{"formula": "acac_ad + H₂O₂_ad → Hacac_ad + OOH_ad on the (111) surface of Pt", "case": "Hacac: acetylacetone (enol), acac: acetylacetonate", "xc": "harmonic transition-state theory on rev-vdW-DF2", "remark": "this method missed its lab check on barriers; a lower minimum lies just before the saddle", "log₁₀(k1/s⁻¹), forward step, per site with θ = 1 for each adsorbed reactant, T = 200 °C": 13.0, "log₁₀(k1/s⁻¹), forward step, per site with θ = 1 for each adsorbed reactant, T = 300 °C": 12.9, "log₁₀(k1/s⁻¹), forward step, per site with θ = 1 for each adsorbed reactant, T = 400 °C": 12.7}
{"formula": "the gas-phase dissociative electron attachment e⁻ + Ru(MeCp)(NH2) → Ru(MeCp) + NH2⁻", "xc": "CCSD(T)//ωB97X-D3(BJ)", "remark": "not checked against measurements; some of this molecule's thresholds have a large triples correction", "thermochemical threshold at 0 K [eV]": 3.44}
{"formula": "single Zr_Rh defect on a site 2.2 Å under the stepped (211) surface of Rh", "xc": "r2SCAN+rVV10 on rescaled rev-vdW-DF2 geometries", "remark": "the same calculation in rev-vdW-DF2 missed its lab check on pure metals; the slab may have a lower magnetic state", "reaction energy ΔE for host + Zr(s) → Zr-substituted host + Rh(s) [eV]": -2.66, "ΔE_seg (this site minus the equivalent site at 4.5 Å depth) [eV]": -0.62}
{"formula": "amorphous gallium zinc oxide with an atomic Ga:Zn ratio of 5:1", "case": "Ga atom (bonded to 4 O; 3.39 Å from the defect) at interstitial H (charge -1; as H on metal; nearest metals Ga at 1.7 Å, Zn at 1.7 Å, Ga at 3.0 Å, Ga at 3.1 Å and Ga at 3.2 Å)", "xc": "HSE06 on r2SCAN geometries", "remark": "such values missed their lab check; a learned potential made the glass; usually not the lowest form at this charge; includes a lasting rearrangement of the glass", "⁷¹Ga QCC (C_Q) [MHz]": -22.5}
{"formula": "Sc- and P-codoped o-HfO₂ (Pca2₁), Sc at 6.25% and P at 6.25% of the cation sublattice", "case": "cell relaxed to zero stress, single Hf₂₈Sc₂P₂O₆₄ SQS, all units switched together via the tetragonal structure", "xc": "r2SCAN+rVV10", "remark": "the tetragonal structure is distorted", "mean anion displacement relative to the cations [Å]": 0.430, "effective charge per anion over the polarization reversal path [e]": -1.93}
{"formula": "reaction AlH3(N(CH3)3)* → AlH3* + N(CH3)3* on Al/Co-terminated CoAl(110) precovered with 6.6 Cl per nm²", "case": "in-plane cell area 0.91 nm²", "xc": "rev-vdW-DF2", "remark": "this method missed its lab check on clean surfaces' barriers; the clean surface was searched harder than the layer; no saddle was found on the path", "E_max(covered) − E_max(clean) along the proposed path, each referenced to the gas [eV]": 0.89}
{"formula": "bare CoSi2(111), ending in a Si-Co-Si trilayer", "case": "ordered monolayer of the carboxylic acid C7H6O2 (R-COOH → RCOO* + ½ H2, R = phenyl)", "xc": "rev-vdW-DF2", "remark": "this kind of calculation missed its lab check", "molecular surface concentration (3.28 or 4.1, whichever has the lower energy per molecule) [molecules/nm²]": 4.10}
{"formula": "ordered Hf₀.₅Zr₀.₅O₂", "sg": "No. 7", "case": "substitutional Cr on the Hf site, net spin moment: 1 μB for charge +1, 2 μB for charge 0", "xc": "DFT-HSE06", "remark": "the host also self-traps holes; such energies were too low in their lab check", "E_abs for hole photoemission to the valence band from q = +1 (vertical) [eV]": 2.40}
{"formula": "coherently strained Al₀.₂₅Ga₀.₇₅N on GaN(0001)", "case": "N atom (bonded to 3 Ga at 1.86 to 2.02 Å and 1 Al at 1.91 Å; 3.2 Å from the defect's centre; 1.7 Å into the Al0.25Ga0.75N from the interface at the N face (000-1) of GaN) at an N vacancy (charge +3; 1.6 Å into the Al0.25Ga0.75N from the interface at the N face (000-1) of GaN) in a stack", "xc": "r2SCAN ΔSCF on HSE06 geometries", "remark": "atoms' shifts narrowly missed their lab check; one small model of the interface; the alloy is an ordered stand-in; includes this model's interface dipole", "N 1s XPS chemical shift relative to the average binding energy inside defect-free GaN [eV]": 1.13}
{"formula": "gaseous ZnCl2(NH3)", "case": "name: amminedichlorozinc", "xc": "binary-encounter-Bethe (BEB) theory on G0W0 levels//ωB97X-D3(BJ)", "remark": "not checked against measurements", "electron energy at the ionization cross section maximum [eV]": 77}
{"formula": "wurtzite gallium nitride", "case": "substitutional As on the N site next to substitutional Mn on the Ga site, charge +1, spin 3/2, about Cs symmetry, nucleus: Ga with 4 N at 1.92 to 1.98 Å, 2.88 Å from the atom with the most spin", "xc": "DD-PBE0 on HSE06 geometries", "remark": "the isotropic part lacks core polarization", "Fermi contact term for ⁶⁹Ga [MHz]": 17.7, "axial hyperfine coupling constant b of ⁶⁹Ga (with A∥ = a + 2b) [MHz]": 1.03}
{"formula": "acid hydrolysis of the Al–O bond in the Al₂O₃ cluster model Al(OH)₂(H₂O)-OAl(OH)₂(H₂O) by aqueous H₃O⁺", "case": "3 additional explicit water molecules, 1 M etchant, hydrolysis", "xc": "r2SCAN-D4/SMD//B3LYP-D4", "remark": "this method missed its lab check; includes the metal's uptake of water; the metal may hold too few waters; forms with a further bridge, which can be much lower, were left out", "free energy of the product complex with respect to the isolated reactants at 25 °C [kJ mol⁻¹]": -32.0}
{"formula": "O interstitial at SiO₂/polar Al₀.₂₅Ga₀.₇₅N interfaces", "case": "0.5 Å into the amorphous SiO2 from interface 2, the N face, (000-1), of Al0.25Ga0.75N against SiO2, bonded to 1 Ga + 1 Si at charge +2, bonded to 1 Ga + 1 Si at charge -2", "xc": "DFT-HSE06", "remark": "one site in one model; includes a wider rearrangement of the stack; the defect moves or rebonds away from this site; an unsure charge correction; its depth differs with its charge; this method missed its lab check", "thermodynamic charge-state transition energy (0/-2) from the valence band top of Al₀.₂₅Ga₀.₇₅N [eV]": 2.31, "(0/-2) charge transition level below the CBM of Al₀.₂₅Ga₀.₇₅N [eV]": 1.41, "trap energy ET − EV for the 0/-2 transition, with respect to the a-SiO₂ valence band [eV]": 3.16, "thermodynamic transition level (0/-2), energy below the conduction band minimum of amorphous SiO₂ [eV]": 4.31}
{"formula": "bare (111)-oriented copper surface", "case": "surface Cu atom (bonded to 9 Cu, and to I and In of the adsorbate; level with the adsorbate-free surface's top heavy atom) beside reacted InI3 (split into In (on Cu) and 3 × I (on Cu)), surface concentration Γ = 1.14 nm⁻²", "xc": "RPBE ΔSCF on r2SCAN+rVV10 geometries", "remark": "its lab check passed, but had no case like this; other products may be lower", "Cu 2p3/2 core-level binding energy relative to EF (calibrated against one experimental peak) [eV]": 932.82, "copper 2p3/2 core-electron binding energy shift (ΔCEBE) from the same level in the substrate [eV]": 0.00}
{"formula": "Ni(CH₂CHCH₂)₂* → Ni(CH₂CHCH₂)(CH₂CCH₂)* + H* on δ-Ni₂Si(100) (b < a < c), Ni-terminated, 5.7 Cl nm⁻² precoverage", "case": "in-plane cell area 1.05 nm²", "xc": "harmonic transition-state theory on rev-vdW-DF2", "remark": "this method missed its lab check on clean surfaces' barriers; the layer rearranges into a higher form than its reference, and a lower one may exist; DFT didn't follow the whole path; may be too fast, as any rise to the separated fragments isn't counted", "log10(kf/s⁻¹) at 200 °C": 2.5, "log10(kf/s⁻¹) at 300 °C": 4.4, "log10(kf/s⁻¹) at 400 °C": 5.7, "log10 γ (reaction probability per gas-phase collision with the surface, no blocking by the layer, 300 °C)": -0.5}
{"formula": "alpha-aluminum oxide", "case": "substitutional C on the O site next to substitutional Ge on the Al site, charge +1, spin 1, about C1 symmetry, nucleus: O with 4 Al at 1.86 to 2.00 Å, 2.68 Å from the atom with the most spin", "xc": "PBEsol on HSE06 geometries", "a_iso(¹⁷O) [MHz]": -10.9, "anisotropic ¹⁷O hyperfine coupling constant b (A∥ = a + 2b) [MHz]": -4.22, "CQ(¹⁷O) [MHz]": 2.05, "Voronoi spin population of the atom [electrons]": 0.052}
{"formula": "a shorted capacitor of polar (Pca21) Hf0.5Zr0.5O2 (001) between W(110) electrodes", "case": "8 cation planes thick, ordered alloy, bcc W strained to fit the film, abrupt single-domain model, polarization counted from cubic fluorite, with Nb in place of the metal of the electrode's first plane at its top interface, polarized toward the top interface", "xc": "r2SCAN+rVV10", "remark": "not checked against measurements", "mid-film out-of-plane polarization as a fraction of the bulk value [%]": 94}
{"formula": "short-circuited Ru(0001)/ZrO₂(111)/Ru(0001) capacitor with a polar Pca2_1 film", "case": "6 cation planes thick, hcp Ru strained to fit the film, abrupt single-domain model, polarization counted from cubic fluorite, with 1/2 F added for each outermost cation at its top interface, at the top electrode", "xc": "PBEsol with a finer k-mesh on r2SCAN+rVV10 geometries", "remark": "the same calculation in r2SCAN+rVV10 missed its lab check; rough, as the potential in the film isn't linear; includes any change in the interface's bonding", "n-type Schottky barrier for P away from the electrode relative to P toward it [eV]": -0.22}
{"formula": "wurtzite AlN", "sg": "P63mc", "case": "Au on Al's site, charge -2, atom: N with 3 Al at 1.81 Å and 1 Au at 2.29 Å, 2.3 Å from the defect", "xc": "DFT-r2SCAN", "QTAIM atomic charge of N in the ground state [e]": -2.18, "Bader charge difference Δq of N (defective minus pristine crystal) [e]": 0.22}
{"formula": "amorphous In-Zn oxide (In:Zn = 2:1)", "case": "O atom (bonded to 3 In; 2.69 Å from the defect) at an O vacancy holding two H (charge +2; as one H on metal and a hydroxyl; the missing O was bonded to 4 In; nearest metals In at 1.9 Å, In at 2.4 Å, In at 2.5 Å, In at 2.9 Å and Zn at 3.5 Å)", "xc": "DFT-r2SCAN", "remark": "such values missed their lab check; a learned potential made the glass", "¹⁷O NMR quadrupolar coupling parameter C_Q [MHz]": 4.34, "EFG tensor asymmetry": 0.14}
{"formula": "an extra Co atom in organosilicate glass (SiCOH) with CH2 as a quarter of its bridges", "case": "charge +1, mean over cells", "xc": "DFT-r2SCAN", "remark": "the glass is a bond-switching model", "Q_Bader(Co) at the initial minimum of the migration path [e]": 0.80, "net spin moment at the start of migration [μB]": 2, "NN distance of Co (initial state, IS, of the migration path) [Å]": 1.88, "host strain energy at the start of the migration path [eV]": 0.56}
{"formula": "α-cristobalite SiO2(101) with 4.9 single silanols per nm²", "case": "C atom (in C13H17Hf; bonded to H, 2 C and Hf; one of 8 alike) of the adsorbed product of the step O-H* + Hf(MeCp)2Me(OMe) → O-Hf(MeCp)2Me* + MeOH, coverage 0.61 per nm²", "xc": "r2SCAN ΔSCF on r2SCAN+rVV10 geometries", "remark": "not checked against measurements; the product may have lower forms", "core-level C 1s binding-energy shift (relative to C bonded to H, 2 C and Hf in gaseous Hf(MeCp)2Me(OMe), a mean over 4 such atoms) [eV]": 0.25, "initial-state part of the C 1s shift (relative to C bonded to H, 2 C and Hf in gaseous Hf(MeCp)2Me(OMe), a mean over 4 such atoms) [eV]": 0.78, "final-state (screening) part of the C 1s shift (relative to C bonded to H, 2 C and Hf in gaseous Hf(MeCp)2Me(OMe), a mean over 4 such atoms) [eV]": -0.53}
{"formula": "the aqueous cleavage of the Si-C bond of SiF3-CH2CH2SiH3 (a cluster model of SiC or SiCO) by acid hydrolysis with H3O⁺", "case": "3 further explicit waters, etchant at 1 mol/L, associative path", "xc": "ωB97M-V/SMD//B3LYP-D4", "remark": "this method missed its lab check; the change with temperature is unreliable; probably too high, as the hydronium must stay beside the bond", "overall free-energy barrier ΔG‡ (80 °C, largest climb from the reactants or any earlier minimum) [kJ mol⁻¹]": 194.2, "lg(k/s⁻¹) per bond from Eyring theory at 80 °C and c(etchant) = 1 mol/L": -15.9, "overall free-energy barrier ΔG‡ (160 °C, largest climb from the reactants or any earlier minimum) [kJ mol⁻¹]": 211.7, "lg(k/s⁻¹) per bond from Eyring theory at 160 °C and c(etchant) = 1 mol/L": -12.6}
{"formula": "surface reaction HCOOH(ads) → COOH(ads) + H(ads) on Ru(101̄5) precovered with 1.8 ethylcyclopentadienyl groups per nm²", "case": "in-plane cell area 1.69 nm²", "xc": "optB88-vdW//rev-vdW-DF2", "remark": "the same calculation in rev-vdW-DF2 missed its lab check on clean surfaces' barriers; any barrier to entering the layer is left out; the saddle is mainly another motion than the bond's breaking", "TS energy vs. gas-phase reactant [eV]": -1.17}
{"formula": "a Ga dangling bond (backed by three N) near the interface of SiO2 on GaN(1-100)", "case": "0.7 Å into the GaN from interface 2, total charge 0, reaction: Ga• + H2O → Ga-OH + H", "xc": "DFT-HSE06", "remark": "one path at one site in one model; the end was held apart, and is no minimum; not checked against measurements", "relative energy of the final state (zero: separated neutral dangling bond and H₂O gas molecule) [eV]": 1.59}
{"formula": "Mo on W's site in free-standing monolayer WS2 (2H) under 2% biaxial tension", "xc": "r2SCAN+rVV10", "stable charge state at midgap Fermi level [e]": 0.00}
{"formula": "a Si vacancy with added 3 H near the interface of amorphous SiO2 on amorphous InGaZnO4", "case": "1.8 Å into the amorphous SiO2 from interface 1", "xc": "DFT-r2SCAN", "remark": "one site in one model; includes a wider rearrangement of the stack; an unsure charge correction; not checked against measurements", "binding energy of 3 H relative to free atoms (positive = bound), in charge state -1 before and after [eV]": 13.88, "Eb relative to 3 free H atoms (positive if bound), EF at midgap of a-InGaZnO₄ [eV]": 13.35, "binding energy of 3 H relative to free atoms (positive = bound), with the Fermi level at the conduction band minimum of amorphous InGaZnO₄ [eV]": 13.01}
{"formula": "non-crystalline Ga₂O₃", "case": "interstitial H (charge 0; as a hydroxyl; nearest metals Ga at 2.1 Å, Ga at 2.5 Å, Ga at 2.6 Å, Ga at 3.0 Å and Ga at 3.0 Å)", "xc": "DFT-HSE06", "remark": "not checked against measurements; a learned potential made the glass; it may ionize in a larger cell", "½[ε(q+1/q) − ε(q/q−1)], positive if this form is never stable, counting only the hydride at -1 [eV]": 1.23}
{"formula": "the reaction CH3Cl* → CH3* + Cl* on Al-terminated Ni2Al3(10-11)", "xc": "optB88-vdW//rev-vdW-DF2", "remark": "the same calculation in rev-vdW-DF2 missed its lab check", "forward barrier Ea,fwd, referenced to the adsorbed reactant [eV]": 0.19, "TS energy vs. gas-phase reactant [eV]": -0.29}
{"formula": "a single H adatom on W(100)", "xc": "transition-state theory on RPBE with r2SCAN+rVV10's prefactor", "remark": "the same calculation in r2SCAN+rVV10 missed its lab check on barriers", "k_hop per path along the easiest direction (T = 25 °C) [s⁻¹]": 7.4e+06, "k_hop per path along the easiest direction (T = 100 °C) [s⁻¹]": 1.5e+08, "k_hop per path along the easiest direction (T = 250 °C) [s⁻¹]": 4.9e+09, "k_hop per path along the easiest direction (T = 400 °C) [s⁻¹]": 3.4e+10}
{"formula": "bixbyite indium(III) oxide", "case": "substitutional Mo on the In site next to a native O interstitial, ground-state configuration in each charge state", "xc": "DFT-HSE06", "remark": "the supercell may bias an open shell's anisotropy; not checked against measurements", "lowest eigenvalue of the elastic dipole tensor in charge state 0 (positive for lattice expansion) [eV]": -2.1, "median of the three elastic dipole tensor eigenvalues for the defect with charge 0 (positive when the crystal tends to expand) [eV]": 2.5, "P1 in the 0 charge state (elastic dipole principal values ordered P1 ≥ P2 ≥ P3, positive for dilatation of the crystal) [eV]": 4.9}
{"formula": "oxygen vacancy in amorphous indium–gallium–zinc oxide (In:Ga:Zn atomic ratio 2:1:1)", "case": "171-atom model no. 2, EF = E_CBM, chemical potential from ½O₂", "xc": "HISS", "remark": "a learned potential made the glass; not checked against measurements", "defect formation energy at the lowest-energy site, q = +2 [eV]": 2.55}